We ran DFT-r2SCAN on ZnSiAs$_2$ (Pna2$_1$) and found that its atomic volume is 21.5 A^3/atom.

We ran DFT-r2SCAN on Zn$_5$Pt$_{11}$Pd$_8$ (P4/mmm) and found that its reflectance contrast between polarisations at 633 nm is 4 points, its average interband ε$_2$ from 800 to 2500 nm is 72.7 and its volume-normalized absorption cross-section of a small spherical particle in water, averaged over λ = 400–700 nm is 16.3 μm² per μm³.

When K$_2$S$_2$O$_7$ (C2) is calculated with DFT-r2SCAN, the D$_{calc}$ is 2.31 g/cm3 and the cohesive energy of the solid is 4.26 eV/atom. Experiment gives K2S2O7 (monoclinic, C2/c) a density of 2.512 g/cm³.

We ran r2SCAN, of the electrons alone, at long wavelengths on CaAg2(CN)4 (P2/m) and found that its optical refractive index is 1.753 and its linear birefringence is 0.135.

We ran r2SCAN+rVV10 on Sn$_2$KSbTe$_4$ (C2/m) and found that its low-frequency dielectric constant is 116.6.

When Zn$_{17}$Y$_2$ (R$\bar{3}$m) is calculated with a learned potential, Reuss's bound at 300 K, on a structure that the potential relaxed and DFT didn't, the K$_R$ (300 K, MLIP) is 79.8 GPa.

When Au$_3$Cs (P6/mmm) is calculated with DFT-r2SCAN, the transparency bandwidth above the lowest plasmon energy is 0.08 eV, the bandwidth of hyperbolic dispersion is 0.40 eV, the chroma C* is 5, the CIE L* is 71, the a* value is -5 and the b* (yellowness/blueness) is -1.

We ran an independent-particle absorption spectrum (r2SCAN+rVV10, shifted to HSE06's gap) on InSnBr3 (Cmcm) and found that its birefringence (λ = 589 nm) is 0.130, its real part of the complex refractive index at 589 nm is 2.72 and its computed optical absorption edge minus bandgap is 0.29 eV.

We ran DFT-r2SCAN on Al$_2$NaGe$_2$ (P$\bar{3}$m1) and found that its enthalpy of formation is -0.12 eV/atom.

We ran DFT-r2SCAN on AlRe (P4/nmm) and found that its bandwidth of hyperbolic dispersion is 0.00 eV, its chroma C* is 4, its CIE L* is 75, its a* value is 1, its b* (yellowness/blueness) is -4 and its α$_{sol}$ (flat surface) is 53 %.

We ran isotropic Eliashberg theory in r2SCAN on MoB$_3$ (R$\bar{3}$m) and found that its superconducting transition temperature from isotropic Eliashberg theory is 0.0 K.

We ran r2SCAN, for the best-conducting or the mean polarisation on BePdSi (F$\bar{4}$3m) and found that its first plasmon energy E$_p$ (best-conducting or mean polarisation) is 3.23 eV.